## titanium nickel germanide (TiNiGe) [Pnma]
LDA results
formation enthalpy: -0.8 eV atom⁻¹

## ordered SrTi0.5Zr0.5O3 [P4/mcc]
MACE-MPA-0 (machine-learned potential) results
formation enthalpy: -3.3 eV atom⁻¹